Computed values

| Compound | Symmetry | System | Method | Remark | Activation energy of diffusion at a fixed vacancy concentration [eV] |
|---|---|---|---|---|---|
| cubic Al$_3$Sc | #221 | titanium diffusing by the vacancy mechanism, substitutional on the Al site, paired with V_Al | RPBE on r2SCAN geometries | the same calculation in r2SCAN missed its lab check; an upper bound | 1.05 |
| tetragonal Ti$_2$CN | #141 | molybdenum diffusing by the vacancy mechanism, atomically ordered alloy, impurity substituting for titanium and paired with a vacant titanium site | RPBE on r2SCAN geometries | the same calculation in r2SCAN missed its lab check | 4.05 |
| cubic NiAl | #221 | rhodium diffusing by the vacancy mechanism, substitutional on the Al site, paired with V_Al | optB86b-vdW on r2SCAN geometries | the same calculation in r2SCAN missed its lab check; a lower, disordered structure isn't counted; an upper bound | 1.76 |
| hexagonal Ti$_5$Si$_3$ | #193 | nickel diffusing by the vacancy mechanism, substitutional on the Ti site, paired with V_Ti | optB86b-vdW on r2SCAN geometries | the same calculation in r2SCAN missed its lab check; a lower electronic state may exist | 2.33 |